Calculations on Si on Hf's site next to interstitial H in monoclinic HfO2 in P21/c (net spin 1 μB at charge 0 and 0 μB at charge -1) with DFT (r2SCAN) (remark: one charge is never the lowest (negative U); one vibration describes it poorly; such barriers missed their lab check, and real ones can be far lower) yield a classical electron trapping barrier from configuration-coordinate potential energy curves, defect charge 0 before capture of 0.04 eV.

With DFT (r2SCAN), we obtain for a sulfur atom occupying an oxygen lattice site complexed with a germanium atom occupying a silicon lattice site in low quartz (silicon dioxide) (most stable geometry for each charge state) (remark: not checked against measurements) an Ω_rel at q = 0 of 24.4 Å³, a formation energy sensitivity to equibiaxial tensile strain in the (001) plane for the defect with charge 0, ∂E_form/∂ε of -103 meV/%, a strain derivative of the defect formation energy for uniaxial stress along [100] (tensile strain positive), charge state 0, minimum over defect orientations of -74 meV/% and a strain derivative of the defect formation energy for uniaxial stress along [100] (tensile strain positive), charge state 0, maximum over defect orientations of -24 meV/%.

With hybrid DFT (HSE06), we obtain for an O vacancy near the interface of Al2SiO5 on GaN(0001) (3.3 Å into the amorphous Al2SiO5 from interface 2, the N face, (000-1), of GaN against Al2SiO5, at a site bonded to 1 Al + 1 Si) (remark: one site in one model; a metastable level; a nearby site is lower; a lower state of another sort isn't counted; this method missed its lab check; includes rebonding) a vertical transition level relative to the valence band maximum of GaN, q = +1 → 0 of 3.92 eV, a reorganisation energy released in charge state 0 after vertical charge transition from +1 of 2.03 eV, a vertical transition level relative to the valence band maximum of GaN, q = 0 → +1 of -0.22 eV, a reorganisation energy released in charge state +1 after vertical charge transition from 0 of 2.10 eV and a mass-weighted displacement ΔQ between charge states +1 and 0 of 7.9 amu^½ Å.

With HSE06 on r2SCAN geometries, we obtain for an H atom (of a hydroxyl; nearest O at 0.995 and 1.69 Å; its O has Ga at 1.87 Å (which has 4 O), Ga at 2.15 Å (5 O), In at 2.34 Å (6 O)) at interstitial H (charge +1; as a hydroxyl; nearest metals Ga at 2.2 Å, Zn at 2.4 Å, Ga at 2.7 Å, In at 2.8 Å and In at 2.9 Å) in amorphous In-Ga-Zn oxide (In:Ga:Zn = 1:4:1) (remark: such values missed their lab check, which had only other elements; a learned potential made the glass) a ²H quadrupole coupling C_Q (eQV_zz/h) of 0.206 MHz and an electric-field-gradient (EFG) asymmetry η of 0.06.

With DFT (r2SCAN), we obtain for Au migration by the vacancy mechanism in Ti2CN in I41/amd (an ordered alloy, on Ti's site, paired with a vacancy of Ti) (remark: not checked against measurements; activation energies built on it missed their lab check) a migration energy along [010] of 3.10 eV, an upper bound on the 3D migration barrier of 3.34 eV and an energy of the highest solute–vacancy exchange transition state above the lowest-energy solute–vacancy pair of 1.65 eV.

With DFT (r2SCAN), we obtain for an O atom (bonded to 1 In and 3 Zn; 3.02 Å from the defect) at an O vacancy holding two H (charge +2; as one H on metal and a hydroxyl; the missing O was bonded to 2 In and 2 Zn; nearest metals Zn at 1.9 Å, In at 2.4 Å, Zn at 2.7 Å, In at 2.7 Å and Zn at 3.1 Å) in amorphous indium-zinc oxide (1:2 In:Zn) (remark: not checked against measurements; a learned potential made the glass; without the cell's charged background, about 0.2 eV higher per unit of positive charge; with the core hole its sign may differ) an initial-state O 1s core-level binding energy shift relative to the O average in the defect-free film of 0.40 eV and a defect-induced initial-state shift in the O 1s binding energy of the same atom of 0.36 eV.

With RPBE//rev-vdW-DF2, we obtain for CH₃ on C₂H₅-precovered Ru(0001) (5.9 C₂H₅/nm²) (surface cell area 1.02 nm²) (remark: the same calculation in rev-vdW-DF2 missed its lab check on clean surfaces) a surface binding energy of the adsorbate, E_b (negative if bound) of -0.99 eV and a change in adsorption energy relative to the clean surface (positive = weaker binding) of 0.79 eV.

Calculations on one CO molecule in GeS₂ in non-crystalline form (diffusion bottleneck in a single cell, its center 2.52 Å from the closest atom of the guest-free glass, closest contact d(C–S) = 2.91 Å) with r2SCAN+rVV10 (remark: not checked against measurements; a learned potential made the glass; one of the path's saddles is unconfirmed, so the barrier may be too low) yield a permeation barrier (highest point on the lowest-barrier path through the glass, relative to the free gas) of 0.38 eV, a diffusion barrier (highest point on the lowest-barrier path through the glass, relative to the lowest-energy site) of 0.66 eV and a zero-point energy (ZPE) correction to the energy barrier for permeation of 0.03 eV.

Calculations on a Si dangling bond (backed by three C) with added SH near the interface of nitrided SiO2 on the polar faces of 4H-SiC (Si-face 4H-SiC(0001)/nitrided SiO₂ interface 1, 0.7 Å on the 4H-SiC side) with hybrid DFT (HSE06) (remark: one site in one model; shallow levels aren't counted; a lower structure may be missing; its depth differs with its charge) yield a thermodynamically stable charge state over the entire 4H-SiC band gap of 0.00 e.

Calculations on the reaction SiH2I2* → SiH2I* + I* on Si-terminated MnP-type RhSi(011) (axes b < a < c) precovered with 8.8 Cl per nm² (1.58 nm² cell) with r2SCAN+rVV10//rev-vdW-DF2 (remark: not checked against measurements) yield a reaction energy with each species adsorbed separately of -0.98 eV.

Calculations on the band of the W-F stretch of F bonded to W (one mode per cell) at the reacting site after the step WF6 → WF5* + F* on bare molybdenum (110) substrate (cell area 1.1 nm²) with r2SCAN+rVV10 (remark: the product may have lower forms) yield an average interatomic distance in the bonds that stretch of 1.912 Å and a longitudinal interatomic force constant (Cartesian IFC) of the bond of 22.7 eV/Å².

Calculations on fluorine in an interstitial position complexed with a zinc atom occupying an indium lattice site in bixbyite indium(III) oxide in Ia-3 (charge state -1, total spin 1/2, In site with CN = 6 (avg. In–O 2.18 Å), point group ≈ C1) with r2SCAN on HSE06 geometries yield a combined contribution of all fluorine atoms to the net spin magnetisation of 0.06 electrons, a combined contribution of all indium atoms to the net spin magnetisation of -0.01 electrons, a combined contribution of all oxygen atoms to the net spin magnetisation of 0.95 electrons and a combined contribution of all zinc atoms to the net spin magnetisation of 0.01 electrons.

With DFT (r2SCAN), we obtain for a Ga atom (bonded to 4 O; 3.36 Å from the defect) at interstitial H (charge -1; as H on metal; nearest metals Zn at 1.6 Å, Zn at 1.8 Å, Ga at 3.1 Å, Ga at 3.2 Å and Zn at 3.3 Å) in amorphous Ga-Zn oxide (Ga:Zn = 1:1) (remark: such values missed their lab check; a learned potential made the glass; usually not the lowest form at this charge) a C_Q(⁷¹Ga) of 16.2 MHz and an electric-field-gradient (EFG) asymmetry η of 0.86.

Calculations on the band of the Si-O stretch of O bonded to Hf and Si (mixed with the Hf-O stretch of O bonded to Hf and Si; one mode per cell) at the reacting site after the step O-H* + HfCl4 → O-HfCl3* + HCl on β-Si₃N₄(0001) with 6.0 OH/nm² and 6.0 NH/nm² (cell area 1.5 nm²) with HSE06-D3(BJ) (remark: not checked against measurements; the product may have lower forms) yield an IR intensity per cell from the dynamic dipole normal to the surface of 360 km/mol.

Calculations on the step in which adsorbed Hf(CH₃)₂ and adsorbed H react to give adsorbed Hf(CH₃) and adsorbed CH₄ on Hf/N-terminated HfN(100) with harmonic transition-state theory on RPBE//rev-vdW-DF2 (remark: only an estimate, as no saddle converged) yield a lg(k_f/s⁻¹) at 200 °C, site-normalised, unit coverages of 1.8, a lg(k_f/s⁻¹) at 300 °C, site-normalised, unit coverages of 4.0, a lg(k_f/s⁻¹) at 400 °C, site-normalised, unit coverages of 5.6 and a lg(k_rev/s⁻¹) at 300 °C, site-normalised, unit coverages of 12.5.

Calculations on the reaction Si-O + HF → Si-F + H-O of one molecule with one Si-O bond in La₂Si₂O₇ in non-crystalline form (one 1.63 Å Si–O bond chosen for a low transition state, attacked Si bonded to 4 O, leaving O bonded to 1 Si and 2 La at 94° and 133° to the bond, in the product) with r2SCAN+rVV10 (remark: a learned potential made the glass; other bonds change too; the molecule splits at another bond first; the attacked bond doesn't fully break) yield a net Bader charge of the silicon atom under attack of 3.25 e, a leaving O Bader charge of -1.47 e, a net Bader charge on the reacting molecule's F of -0.86 e and a Bader charge of the transferred hydrogen of 0.65 e.